{"compound": "cubic ZrRuNiAl", "space_group": "F-43m", "method": "PET-OMat-S (machine-learned potential)", "lowest optical phonon at the zone centre (negative if imaginary) [cm⁻¹]": 163.6}
{"compound": "Al5P2As3", "space_group": "I-4m2", "method": "DFT-HSE06", "calculated band gap [eV]": 2.09}
{"compound": "monoclinic CdHgTeSe", "space_group": "Cm", "system": "keeping the MgHgTeSe lattice", "method": "B1WC", "calculated smallest direct gap [eV]": 0.628}
{"compound": "YScAu2Ge2", "space_group": "P3m1", "method": "DFT-HSE06", "volume [Å³/atom]": 19.7}
{"compound": "monoclinic Pb5SnTe6", "space_group": "C2/m", "method": "PET-MAD-S 1.6 (machine-learned potential)", "formation energy [eV/atom]": -0.48}
{"compound": "HfTiHg", "space_group": "P4/nmm", "method": "DFT-PBEsol", "bulk modulus [GPa]": 114}
{"compound": "tetragonal Zr2Ag3", "space_group": "P4/nmm", "system": "-2% (100) biaxial strain", "method": "PET-MAD-S 1.6 (machine-learned potential)", "energy relative to the unstrained cell [meV/atom]": 1.564, "mean in-plane stress, positive in tension [GPa]": -0.739}
{"compound": "orthorhombic TiInSi", "space_group": "Cmcm", "method": "DFT-r2SCAN", "density [g/cm³]": 6.057, "mean distance to the nearest neighbour [Å]": 2.658, "lattice constant a [Å]": 3.859, "lattice constant b [Å]": 14.15, "lattice constant c [Å]": 3.832, "mean distance from the In site to its 12 nearest neighbours [Å]": 3.042}